DFT results

Ni2ScGe2 in I4/mmm was studied in DFT-HSE06, where its E_f equals -0.63 eV per atom.
In4BP5 in R3m was studied in rMS-RPBEl (remark: doubtful: it includes the strain energy of another functional's geometry), where its E_f equals 0.02 eV per atom.
Within optB86b-vdW, In4Al3P7 in No. 160 (remark: doubtful: it includes the strain energy of another functional's geometry) is found to have an E_f of -0.36 eV per atom.
Within rVV10, In2GaTeSe2 in No. 156 is found to have an E_f of -0.41 eV per atom.